Computed values

Calculations on C4H18Cl4MnN8O4 (P21/c) with r²SCAN+rVV10 shifted to the HSE06 gap yield a refractive index at 589 nm (at 29° from a) of 1.55, a refractive index at 589 nm (along b) of 1.70 and a refractive index at 589 nm (at 11° from c) of 1.72.
Calculations on K3CdCl5 (I4/mcm) with r²SCAN+rVV10 shifted to the HSE06 gap yield a refractive index at 589 nm (across c) of 1.66 and a refractive index at 589 nm (along c) of 1.68.
With r²SCAN+U shifted to the HSE06 gap, we obtain for SrBi4Fe4TiO15 (Cm) a refractive index at 589 nm (at 34° from c) of 2.28, a refractive index at 589 nm (along b) of 2.36 and a refractive index at 589 nm (at 37° from a) of 2.42.
Calculations on Ba4SbPCl2 (P2/m) with r²SCAN+rVV10 shifted to the HSE06 gap yield a refractive index at 589 nm (along b) of 2.58, a refractive index at 589 nm (at 7° from c) of 2.76 and a refractive index at 589 nm (nearly perpendicular to the bc plane) of 2.80.
Calculations on Tl3NpCl6 (P21/c) with r²SCAN+rVV10 shifted to the HSE06 gap yield a refractive index at 589 nm (at 12° from c) of 1.92, a refractive index at 589 nm (at 18° from a) of 1.94 and a refractive index at 589 nm (along b) of 1.99.
Calculations on Na3TmSi2O7 (P63) with r²SCAN shifted to the HSE06 gap yield a refractive index at 589 nm (across c) of 1.59 and a refractive index at 589 nm (along c) of 1.60.
Calculations on C23H14O (P-1) with r²SCAN+rVV10 shifted to the HSE06 gap yield a refractive index at 589 nm (at 43° from a) of 1.73, a refractive index at 589 nm (at 43° from c) of 2.19 and a refractive index at 589 nm (at 23° from b) of 2.95.
With r²SCAN+rVV10 shifted to the HSE06 gap, we obtain for CsRbB2Br8 (P-3) a refractive index at 589 nm (across c) of 1.78 and a refractive index at 589 nm (along c) of 1.77.
With r²SCAN shifted to the HSE06 gap, we obtain for CaAgCuF6 (P-31c) a refractive index at 589 nm (across c) of 0.58 and a refractive index at 589 nm (along c) of 0.26.
Calculations on Na(H3PO4)(HSO4) (P21) with r²SCAN+rVV10 shifted to the HSE06 gap yield a refractive index at 589 nm (at 34° from c) of 1.51, a refractive index at 589 nm (along b) of 1.54 and a refractive index at 589 nm (at 28° from a) of 1.56.
With r²SCAN shifted to the HSE06 gap, we obtain for BaCaTc2O8 (P-3m1) a refractive index at 589 nm (across c) of 1.08 and a refractive index at 589 nm (along c) of 2.00.
With r²SCAN+U+rVV10 shifted to the HSE06 gap, we obtain for MgV3I8 (C2/m) a refractive index at 589 nm (perpendicular to the ab plane) of 2.12, a refractive index at 589 nm (along b) of 2.19 and a refractive index at 589 nm (along a) of 2.19.